crystal & case & method & remark & transition level above valence band of monoclinic HfO2 (+4/+2) [eV] \\
\hline
complex of one oxygen vacancy and 2 hydrogen atoms near the m-HfO2(001)/a-SiO2 interface & d = 0.5 Å from interface 2 into m-HfO2 & HSE06 & one site in one model; the passivant doesn't stay bonded at the defect; a nearby site is lower; a lower state of another sort isn't counted; includes a wider rearrangement of the stack; this method missed its lab check & 2.17 \\